Computed values

With DFT (r2SCAN), we obtain for Pd6FeMn in P4/mmm a mean atomic volume of 14.6 Å³ per atom.
With DFT (r2SCAN), we obtain for Ti5VZn4 in P4/mmm a mean atomic volume of 15.4 Å³ per atom.
With DFT (r2SCAN), we obtain for Ag2Pd8Y in C2/m a mean atomic volume of 16.2 Å³ per atom.
With DFT (r2SCAN), we obtain for Co2Fe7Sc3 in R-3m a mean atomic volume of 14.1 Å³ per atom.
Calculations on NpPbLiO5 in C2/c with DFT (r2SCAN) yield a mean atomic volume of 15.4 Å³ per atom.
With r²SCAN+rVV10, we obtain for Hg2AsF6 in C2/m a mean atomic volume of 15.8 Å³ per atom.
With DFT (r2SCAN), we obtain for Nb3Ba5O3F20 in P63/m a mean atomic volume of 15.5 Å³ per atom.
Calculations on AlZn2Ni in Pmmn with DFT (r2SCAN) yield a mean atomic volume of 12.8 Å³ per atom.
With DFT (r2SCAN), we obtain for RhV7 in I4/mmm a mean atomic volume of 13.2 Å³ per atom.
Calculations on CsRb4KSb2 in P-6m2 with r²SCAN+rVV10 yield a mean atomic volume of 48.2 Å³ per atom.
With r²SCAN+rVV10, we obtain for Ga2InSb3 in Cc a mean atomic volume of 30.4 Å³ per atom.
With DFT (r2SCAN), we obtain for Ru2Y2Si2B in C2/m a mean atomic volume of 17.2 Å³ per atom.
With r²SCAN+rVV10, we obtain for C14H14CoO7 in C2/c a mean atomic volume of 9.0 Å³ per atom.
With DFT (r2SCAN), we obtain for FeCeLi2H8 in P2/m a mean atomic volume of 8.6 Å³ per atom.
With DFT (r2SCAN), we obtain for ordered Ta0.25Nb0.75Zn2 in P3m1 a mean atomic volume of 14.7 Å³ per atom.
Calculations on CuPt9Nb2 in P4/mmm with DFT (r2SCAN) yield a mean atomic volume of 15.3 Å³ per atom.
With DFT (r2SCAN), we obtain for Au4Ag7Sb in C2/m a mean atomic volume of 18.0 Å³ per atom.
With r²SCAN+U, we obtain for NbW3(PO4)6 in P1 a mean atomic volume of 14.1 Å³ per atom.
Calculations on Ta2BaO6 in C2/m with DFT (r2SCAN) yield a mean atomic volume of 15.7 Å³ per atom.
With DFT (r2SCAN), we obtain for U2YK3O9 in P-3m1 a mean atomic volume of 15.7 Å³ per atom.
Calculations on InMnLiF6 in P42nm with r²SCAN+U yield a mean atomic volume of 12.5 Å³ per atom.
Calculations on Ag5Br4F2 in C2/m with r²SCAN+rVV10 yield a mean atomic volume of 22.8 Å³ per atom.
With r²SCAN+rVV10, we obtain for NaLiAg2I4 in I-4 a mean atomic volume of 35.8 Å³ per atom.
Calculations on HfZr3Al8 in R3m with DFT (r2SCAN) yield a mean atomic volume of 17.5 Å³ per atom.